CaAu2GaAl in P4/nmm by r²SCAN -> density of states within about 0.4 eV of the Fermi level 0.389 states/eV per atom
NbWS4 in P1, neutral Nb vacancy, 36-atom cell by optB88-vdW -> density of states within about 0.4 eV of the Fermi level 0.515 states/eV per atom
TiW$_{7}$ in P$\bar{4}$m2, hafnium atom occupying a tungsten lattice site (site 2 of 3), 1 of 28 replaced by HSE12s -> density of states within about 0.4 eV of the Fermi level 0.569 states/eV per atom
Sc$_{3}$CoAl$_{5}$ in Amm2, nickel atom occupying a cobalt lattice site, 1 of 4 replaced by r²SCAN -> density of states within about 0.4 eV of the Fermi level 0.449 states/eV per atom
MgSc3Pt2 in Pmc21 by r2SCAN+SOC -> density of states within about 0.4 eV of the Fermi level 0.751 states/eV per atom
YSc7 in Fm-3m, neutral Sc vacancy (next to 10 Sc and 2 Y), 32-atom cell by HSE06 -> density of states within about 0.4 eV of the Fermi level 1.436 states/eV per atom
MoPt$_{2}$Ge$_{3}$ in Pmc2$_{1}$, neutral germanium vacancy (next to 2 Ge, 1 Mo and 5 Pt), supercell of 24 atoms by r²SCAN -> density of states within about 0.4 eV of the Fermi level 0.335 states/eV per atom
Ta$_{2}$Se in P4/nmm, rhodium atom occupying a tantalum lattice site (14-fold site), 1 of 16 replaced by r2SCAN+D3(BJ) -> density of states within about 0.4 eV of the Fermi level 0.563 states/eV per atom
Co2FeNi in Pmm2 by vdW-DF2 -> density of states within about 0.4 eV of the Fermi level 1.035 states/eV per atom, spin polarisation near the Fermi level -48.71 %, largest spin moment on one atom 2.437 μB
orthorhombic TaNbCu2Al2 in Amm2, no. 38, neutral Nb_Al (next to 2 Al, 4 Cu, 3 Nb and 3 Ta), 36-atom cell by r²SCAN (remark: doubtful: the average over energy may be far from the value at the Fermi level itself, and can even change the other way) -> density of states within about 0.4 eV of the Fermi level 0.618 states/eV per atom
Ta3W2Mo4 in P-3m1, neutral Mo vacancy (next to 1 Mo, 4 Ta and 3 W), 36-atom cell by HSE03 -> density of states within about 0.4 eV of the Fermi level 0.488 states/eV per atom
TaMoCo$_{5}$Al in Amm2, neutral cobalt vacancy (site 3 of 3), supercell of 32 atoms by r²SCAN -> density of states within about 0.4 eV of the Fermi level 0.771 states/eV per atom
Au$_{6}$Ag$_{15}$Zn$_{11}$Ni in Cm by PBEsol -> density of states within about 0.4 eV of the Fermi level 0.294 states/eV per atom
GeSi3C3Sn in P1, P substituting for C (site 6 of 6), 1 in 12 by HISS -> density of states within about 0.4 eV of the Fermi level 0.125 states/eV per atom
Sr$_{2}$ZrAlO$_{6}$ in I4/mmm by HSE06 -> density of states within about 0.4 eV of the Fermi level 0.364 states/eV per atom
TiTaNi$_{2}$Si$_{2}$ in Amm2, neutral silicon vacancy (14-fold site), supercell of 24 atoms by HSE06 -> density of states within about 0.4 eV of the Fermi level 0.453 states/eV per atom